Simulation summary

CeO (space group Fm-3m) / r2SCAN+U / logarithmic volume derivative of the magnetic moment 0.60 / incompressibility K 132 GPa
Ba4Ag2Ga (space group R-3m) / r2SCAN meta-GGA / logarithmic volume derivative of the magnetic moment 0.78 / incompressibility K 20.0 GPa
GaCoLa (space group C2/m) / r2SCAN meta-GGA / logarithmic volume derivative of the magnetic moment 3.88 / incompressibility K 55.2 GPa
YbFe4P12 (space group Im-3) / r2SCAN meta-GGA / logarithmic volume derivative of the magnetic moment 3.55 / incompressibility K 158 GPa; vs experimental value: bulk modulus 167 GPa (filled skutterudite, high-pressure X-ray diffraction)
VSc$_5$N$_6$ (space group C2/m) / r2SCAN meta-GGA / logarithmic volume derivative of the magnetic moment 1.21 / incompressibility K 213 GPa
Au$_2$NiY$_8$ (space group C2/m) / r2SCAN meta-GGA / logarithmic volume derivative of the magnetic moment -0.01 / incompressibility K 55.7 GPa
Ti$_3$MgSr$_4$O$_{12}$ (space group Im-3m) / r2SCAN meta-GGA / logarithmic volume derivative of the magnetic moment 0.39 / incompressibility K 155 GPa
Fe2VSn (space group Fm-3m) / r2SCAN meta-GGA / logarithmic volume derivative of the magnetic moment 1.72 / incompressibility K 149 GPa
GaMnCa$_2$O$_5$ (space group Ima2) / r2SCAN+U / logarithmic volume derivative of the magnetic moment 0.22 / incompressibility K 137 GPa
GaTi$_6$C (space group R-3) / r2SCAN meta-GGA / logarithmic volume derivative of the magnetic moment -1.15 / incompressibility K 128 GPa
Ni7Ir3 (space group C2/m) / r2SCAN meta-GGA / logarithmic volume derivative of the magnetic moment 1.84 / incompressibility K 244 GPa
FeMnTa$_2$ (space group P4/mmm) / r2SCAN meta-GGA / logarithmic volume derivative of the magnetic moment 2.41 / incompressibility K 234 GPa
AlPtSr$_2$O$_6$ (space group R-3m) / r2SCAN meta-GGA / logarithmic volume derivative of the magnetic moment 0.25 / incompressibility K 135 GPa
Pd$_3$AgF$_9$ (space group C2/c) / r2SCAN meta-GGA / logarithmic volume derivative of the magnetic moment 0.03 / incompressibility K 21.9 GPa
K$_5$C$_3$N$_6$ (space group Im-3m) / r2SCAN meta-GGA / logarithmic volume derivative of the magnetic moment 0.07 / incompressibility K 34.5 GPa
Zr2TiAu (space group Ama2) / r2SCAN meta-GGA / logarithmic volume derivative of the magnetic moment 3.59 / incompressibility K 126 GPa
Ni2InO4 (space group Fd-3m) / r2SCAN+U / logarithmic volume derivative of the magnetic moment 0.60 / incompressibility K 180 GPa
MnSiB$_2$O$_6$ (space group R-3) / r2SCAN+U / logarithmic volume derivative of the magnetic moment 0.03 / incompressibility K 169 GPa
Al$_2$Mn (space group Cmcm) / r2SCAN meta-GGA / logarithmic volume derivative of the magnetic moment 1.30 / incompressibility K 101 GPa
IrCoTi$_2$ (space group Fm-3m) / r2SCAN meta-GGA / logarithmic volume derivative of the magnetic moment 0.74 / incompressibility K 201 GPa
MnPd2Pt5 (space group I4/mmm) / r2SCAN meta-GGA / logarithmic volume derivative of the magnetic moment 0.61 / incompressibility K 224 GPa
V3Sn (space group Cmcm) / r2SCAN meta-GGA / logarithmic volume derivative of the magnetic moment 6.26 / incompressibility K 112 GPa
SnIrCoMn (space group F-43m) / r2SCAN meta-GGA / logarithmic volume derivative of the magnetic moment 0.44 / incompressibility K 184 GPa
CoCr$_3$P$_4$ (space group Pm) / r2SCAN meta-GGA / logarithmic volume derivative of the magnetic moment 1.80 / incompressibility K 95.2 GPa